With r2SCAN meta-GGA, we obtain for Ag7Ga2Al2 [Imm2] a unscreened plasma energy of free electrons of 6.09 eV, a least unscreened plasma energy over polarisations of 5.50 eV, a lowest plasmon of 10.75 eV, a plasmonic quality −ε1/ε2 at 633 nm of 0.48, a sunlight absorbed by an opaque piece of 27 % and a daylight through a 10 nm film of 24 %. With r2SCAN meta-GGA, we obtain for Ca4Cu2Ag5 [P2/m] a width of hyperbolic range of 0.00 eV and a mean interband ε2 from 800 to 2500 nm of 31. Calculations on SrAgPaS4 [Imma, #74] with r2SCAN+rVV10 yield a hole mass (along a) of 0.79 m_e, a hole mass (along b) of 0.93 m_e and a hole mass (along c) of 3.1 m_e. With r2SCAN+rVV10, we obtain for C10H13BiI2O2 [C2/c] a hole mass (at 5° from the normal to the ab plane) of 1.4 m_e, a hole mass (at 5° from a) of 2.9 m_e and a hole mass (along b) of 14 m_e. Calculations on MgSnF4 [P-1] with r2SCAN meta-GGA yield a mean Bader charge (Mg) of 1.80 e, a mean Bader charge (Sn) of 1.62 e and a mean Bader charge (F) of -0.85 e. Calculations on CsRh(SeO4)2 [P-3, #147] with r2SCAN meta-GGA yield an electron mass (in the ab plane) of 4.0 m_e and an electron mass (along c) of 19 m_e. With r2SCAN+rVV10, we obtain for PuICl [P3m1, #156] a net magnetic moment of 2.00 μB per atom. Calculations on KMoSbO6 [Ima2, #46] with HSE06 hybrid DFT yield a computed band gap of 3.92 eV. Calculations on V2WSe2S4 [P3m1, #156] with r2SCAN+rVV10 yield a formation energy of -0.89 eV per atom. Calculations on FeCo4Pt3 [Immm, #71] with r2SCAN meta-GGA yield a formation energy of -0.16 eV per atom. With r2SCAN meta-GGA, we obtain for InSnF7 [P21/c] a nearest neighbours (Sn–F) of 1.96 Å and a nearest neighbours (In–F) of 2.09 Å. With r2SCAN+rVV10, we obtain for AgCuSbTe3 [P21/m, #11] a states at the Fermi level per eV per atom of its element (Ag 4d) of 0.18, a states at the Fermi level per eV per atom of its element (Cu 3d) of 0.18, a states at the Fermi level per eV per atom of its element (Sb 5s) of 0.080, a states at the Fermi level per eV per atom of its element (Sb 5p) of 0.15, a states at the Fermi level per eV per atom of its element (Te 5s) of 0.011 and a states at the Fermi level per eV per atom of its element (Te 5p) of 0.59.